When non-polar orthorhombic (Pbcn) HfO2 with Y on 6.25% of the cation sites, compensating vacancies on 1.56% of the O sites and uncompensated vacancies on 3.12% of the O sites (unstressed, disorder represented by a single Hf30Y2O61 quasirandom cell) is calculated with DFT-PBEsol (remark: not checked against measurements; an electronic state is unsure), the shortest edge of the pseudocubic cell is 4.943 Å, the middle edge of the pseudocubic cell is 5.195 Å and the longest edge of the pseudocubic cell is 5.668 Å.
We ran RPBE on r2SCAN geometries on an extra Al atom in amorphous Ru70Ta30 (relaxed from the largest voids, mean over sites) (remark: the same calculation in r2SCAN missed its lab check; a learned potential made the glass; single hops understate the barrier to diffusion) and found that its barrier of the easiest single hop is 1.23 eV.
When the aqueous conversion of [Co(C6H4O2)(H2O)4] (octahedral, quartet, ligand bound by 2 phenolic O) to [Co(C6H5O2)(OH)(H2O)2] (trigonal bipyramidal, quartet, ligand bound by 1 phenolic O and 1 phenolic OH, protonated at coordinated phenolic O) (balanced by liquid water; ligand, in any protonation state: catecholate) is calculated with ωB97M-V/SMD//B3LYP-D4 with no outer waters (remark: not checked against measurements), the standard Gibbs energy change at 25 °C is 14.4 kJ/mol.
We ran ωB97M-V//ωB97X-D3(BJ) on gaseous SiF(NiPr2) (name: (diisopropylamido)fluorosilicon) (remark: not checked against measurements; the ion is at best metastable) and found that its adiabatic electron affinity is -0.32 eV.
When gas-phase negative ion formation via e⁻ + NbO2Br → NbO2 + Br⁻ is calculated with r2SCAN-D4//ωB97X-D3(BJ) (remark: not checked against measurements), the thermochemical threshold energy at 0 K is 0.79 eV.
We ran LAK on r2SCAN geometries on an In atom (bonded to 4 O; 3.78 Å from the defect) at interstitial H (charge -1; as H on metal; nearest metals In at 1.7 Å, In at 3.1 Å, In at 3.2 Å, Ga at 3.4 Å and Ga at 3.5 Å) in non-crystalline In–Ga–Zn oxide with [In]:[Ga]:[Zn] = 2:2:1 (remark: such values missed their lab check, which had only other elements; a learned potential made the glass; usually not the lowest form at this charge; includes a lasting rearrangement of the glass) and found that its quadrupole coupling C_Q of ¹¹⁵In is 237 MHz.
We ran DFT-PBEsol on molybdenum (Mo) (space group Im-3m) (hydrostatic tensile loading) (remark: past the first instability in r2SCAN) and found that its hydrostatic tensile stress (at 18% mean linear strain) is 46.0 GPa and its hydrostatic tensile stress (at 20% mean linear strain) is 44.9 GPa.
We ran r2SCAN with semicore states on an O atom (bonded to 2 Ga and 1 Zn at 1.81 to 2.02 Å) in non-crystalline In–Ga–Zn oxide with [In]:[Ga]:[Zn] = 1:3:6 (melt-quench model no. 1, without defects) (remark: such values missed their lab check; a learned potential made the glass; the sign means little, as η is near 1) and found that its quadrupole coupling C_Q of ¹⁷O is -4.10 MHz.
We ran DFT-PBEsol on the band of the antisymmetric deformation of CH3 bonded to N (4 modes per cell) at the reacting site after the step O-H* + O-Hf(C5H5)(NMe2)2* → (O)2Hf(C5H5)(NMe2)* + HNMe2 (earlier: HfCp(NMe2)3 binds at O-H and loses NMe2 as HNMe2) on a-SiO2 with 4.1 surface OH sites per nm² (A_cell = 1.5 nm²) (remark: not checked against measurements; one small patch, and a learned potential made the glass; the product may have lower forms) and found that its infrared intensity (per cell, field normal to the surface) is 7.6 km/mol.
When an O vacancy near the interface of nitrided SiO2 on Si(001) (0.2 Å into the amorphous SiO2 from interface 1, total charge 0, reaction: Si-Si + H2 → Si-H + H-Si) is calculated with RPBE (remark: one path at one site in one model; an end point may not be fully relaxed; not checked against measurements), the forward barrier is 1.38 eV, the reverse barrier is 1.58 eV and the reaction energy (final less initial state) is -0.19 eV.
When the aqueous cleavage of the Si-N bond of Si(OH)2-NH in the ring Si(OH)2NH(SiH2NH) (a cluster model of silicon nitride) by F⁻ (3 further explicit waters, etchant at 1 mol/L, associative path) is calculated with DLPNO-CCSD(T)/CBS//B3LYP-D4 plus ωB97M-V/SMD solvation (remark: this method missed its lab check; the change with temperature is unreliable; ωB97M-V's Si-N barriers are far below those from measured etch rates), the log10 of the Eyring rate per bond in s⁻¹ (80 °C, 1 mol/L of etchant) is 5.5.
When Br on Se's site in γ-InSe (space group R3m) (on the 3a site with 3 In neighbours at a mean 2.65 Å) is calculated with r2SCAN+rVV10 with HSE06 band edges + a hydrogenic model with r2SCAN's band mass (remark: this method missed its lab check), the transition level above valence band (+1/0) is 1.14 eV and the transition level below conduction band (+1/0) is 0.02 eV.
We ran r2SCAN on HSE06 geometries on a lattice vacancy adjacent to the O interstitial in c-elemental silicon (charge +1, spin 1/2, about C2v symmetry, nucleus: Si with 3 Si at 2.32 to 2.33 Å, with the most spin, mean of 2 alike) and found that its net spin on the atom (in its Voronoi cell) is 0.344 electrons.
When an isolated pair of neutral Ar and Br atoms (lowest electronic state found, relative to the separate atoms) is calculated with scalar-relativistic PBE0 (remark: not checked against measurements), the interaction energy (3 Å apart) is 0.039 eV.
When H interstitial in amorphous In-Zn-O (In:Zn = 2:1) (32 potential electron traps sampled, Fermi level at the conduction band bottom) is calculated with DD-PBE0 (remark: a learned potential made the glass), the share of sites whose stable charge is +1 is 100 %.
When one In atom filling a single Si vacancy in the top atomic layer of the Si-terminated (011) facet of IrSi (lattice parameters b < a < c) is calculated with BEEF-vdW on rescaled rev-vdW-DF2 geometries (remark: the same calculation in rev-vdW-DF2 missed its lab check on pure metals; reference state: a whole plane shifted sideways, so it may depend on the slab's size), the segregation energy (from the like site 4.5 Å deep, negative if this site is favored) is -1.63 eV.